According to r2SCAN meta-GGA, Pt2WO5 [C2/m, monoclinic] has a ρ of 10.44 g cm⁻³, an energy relative to competing phases of 207 meV/atom, an atomization energy per atom of 5.39 eV per atom and a N(EF) of 0.19 per eV per atom.